## diplatinum silicide (Pt2Si) [I4/mmm, No. 139], antisite mixing between the sublattices, long-range order parameter 0.75, where 1 is ordered and 0 random
r2SCAN on PBEsol geometries results
remark: even the perfect host changes shape in PBEsol, so it may not keep this structure; the lattice partly rebuilt itself on relaxing; a cell changed shape, which a film might not allow
N(EF): 0.34 states/(eV atom)
ΔE per atom with respect to the ideal crystal: 0.208 eV per atom

## low-density amorphous InGaZnO4 (5.53 g/cm³), O atom (bonded to 4 In at 2.11 to 2.56 Å), defect-free, quenched sample 5
r2SCAN with semicore states results
remark: such values missed their lab check; a learned potential made the glass
C_Q (e²qQ/h) of ¹⁷O: 2.19 MHz

## carbon (C) [Fd-3m, No. 227], substitutional Y, neutral, 1 unpaired electron, 1e20 defects/cm³
HSE06 (partly with r2SCAN force constants) + T-matrix and Boltzmann transport results
remark: the same calculation in r2SCAN missed its lab check; leaves out scattering by the defect's spin or reorientation; from a small supercell, whose images affect the defect strongly; rough, as an atom is too loosely held to be harmonic
lattice thermal conductivity at 300 K with a boundary scattering length of 20 nm: 59.7 W m-1 K-1
lattice thermal conductivity at 300 K with a boundary scattering length of 100 nm: 148 W m-1 K-1
lattice thermal conductivity at 300 K with a boundary scattering length of 1000 nm: 252 W m-1 K-1

## the sublimation WOCl4(s) → WOCl4(g), chain structure, space group I4, 1 formula unit per primitive cell
rev-vdW-DF2 results
remark: this method missed its lab check on differences between like compounds
zero-point energy change on sublimation: -3.0 kJ/mol

## Si(100)-(2×1) surface with one NH2 and one H per dimer and all NH2 groups aligned on one side of the row, reaction BuSH → SBu* + H* (by S-H scission, opening one of the surface's Si-Si bonds; BuSH = butanethiol), 1.18 nm² cell, gas at 10 Pa
transition-state theory on HSE06-D3(BJ)//r2SCAN+rVV10 results
remark: r2SCAN+rVV10 missed its lab check on sticking probabilities; with estimated vibrations
common logarithm of the net per-site reaction rate in s⁻¹ at 150 °C, competition from other reactions ignored: -15.0
common logarithm of the net per-site reaction rate in s⁻¹ at 250 °C, competition from other reactions ignored: -12.6
common logarithm of the net per-site reaction rate in s⁻¹ at 350 °C, competition from other reactions ignored: -10.9
common logarithm of the net per-site reaction rate in s⁻¹ at 450 °C, competition from other reactions ignored: -9.9

## gas-phase fragmentation of the Co(CO)(NO)(PF3)⁻ anion to Co(CO)(NO)⁻ and neutral PF3
ωB97M-V//ωB97X-D3(BJ) results
remark: not checked against measurements; spin-contaminated
ΔE of dissociation at 0 K: 1.42 eV

## V_O–H complex near the a-HfO2/a-InGa3Zn2O8 interface, 1.4 Å into the amorphous InGa3Zn2O8 from interface 1
r2SCAN results
remark: one site in one model; one charge is only metastable; the glass itself may hold the carrier; the passivant doesn't stay bonded at the defect; includes a wider rearrangement of the stack; its depth differs with its charge; the same calculation in HSE06 missed its lab check
Et − Ev (+3/+1), a-InGa3Zn2O8: 2.31 eV

## anatase TiO2 with 2 Al for Ti and 2 interstitial H in 8 formula units, lowest arrangement found, stress-free, space group P21
PBEsol results
remark: not checked against measurements
lowest Γ-point optical phonon frequency (26-atom cell, no LO-TO splitting): 73 cm⁻¹
maximum optical phonon frequency at Γ (26-atom cell, LO–TO splitting neglected): 3001 cm⁻¹

## reaction Ni(CH3CH(CH3)NC(CH3)NC(CH3)CH3)* → Ni* + CH3CH(CH3)NC(CH3)NC(CH3)CH3* on Ni-terminated δ-Ni2Si(100) (axes b < a < c)
harmonic transition-state theory on RPBE//rev-vdW-DF2 results
log10 of the forward rate coefficient in s⁻¹ at 200 °C: 8.5
log10 of the forward rate coefficient in s⁻¹ at 300 °C: 9.2
log10 of the forward rate coefficient in s⁻¹ at 400 °C: 9.7
lg(k_rev/s⁻¹) at 300 °C, site-normalised, unit coverages: 10.4

## the gas-phase silylation Rh(EtCp)(chd) + SiH4 → Rh(SiH3)(chd) + EtCpH, EtCpH: 1-ethylcyclopentadiene, chd: 1,3-cyclohexadiene
PW6B95-D3(BJ)//ωB97X-D3(BJ) results
remark: not checked against measurements
molar reaction enthalpy ΔrH at T = 298 K: 195.3 kJ/mol

## 4H-silicon carbide, Cr-on-Si substitution, 4H polytype, charge -2, spin 2, on the quasi-cubic site of Si, about C3v symmetry, nucleus: C with 3 Si at 1.81 to 1.83 Å and 1 Cr at 2.07 Å, 2.07 Å from the atom with the most spin, mean of 3 alike
r2SCAN on HSE06 geometries results
remark: in a test radical the isotropic part was over 25% off the all-electron value
¹³C Fermi contact term a: -8.07 MHz
dipolar ¹³C hyperfine coupling constant T (A∥ = a_iso + 2T): -0.76 MHz

## amorphous Al2O3 with 7.2 OH per nm², reaction Si3H8 → SiH(SiH3)2* + H*, 1.11 nm² cell
ωB97M-V//r2SCAN+rVV10 results
remark: r2SCAN+rVV10 missed its lab check on barriers; a higher saddle may lie on the way; one patch of a glass that a learned potential made; the slab has a lower form
transition-state energy relative to the separated reactants: 0.67 eV